Computed values

Interstitial As in Na3Cd2AsO6 (space group C2/m) (in the growth that favours it most) was studied in r²SCAN with HSE06 band edges, where its formation energy E_f of the defect with charge +3 for a Fermi level at the top of the valence band equals -3.48 eV, its formation energy E_f of the defect with charge +1 for a Fermi level at the top of the valence band equals 1.07 eV and its formation energy E_f of the defect with charge 0 for a Fermi level at the top of the valence band equals 4.01 eV.